With r2SCAN+rVV10, we obtain for RuWO5 in C2 a maximum local magnetic moment of 1.08 μB, a volume magnetization μ0M of 0.00 T and a magnitude of the spin polarization at the Fermi level of 0.00 %.